Computed values

Q: What does r2SCAN give for V(P)–C(P) in indium(III) phosphide (charge +2, Cs symmetry, atom: the defect's C, with 4 In as neighbours)?
A: The on-site force constant (stiffest axis, with all other atoms held) is 14.2 eV/Å², the on-site force constant (middle axis, with all other atoms held) is 12.2 eV/Å² and the on-site force constant (softest axis, with all other atoms held) is 9.35 eV/Å².